Calculated properties

At the GGA-PBEsol level, B3Ga2N3P2 in I-4m2 (under 3 GPa) shows a lattice parameter a of 2.871 Å, a lattice parameter c of 23.90 Å, a crystallographic density Dx of 4.652 g/cm³, an average nearest-neighbor distance of 1.770 Å, a minimum distance from B to its nearest neighbors of 1.649 Å and a maximum first-shell B–neighbour separation r_max of 1.862 Å.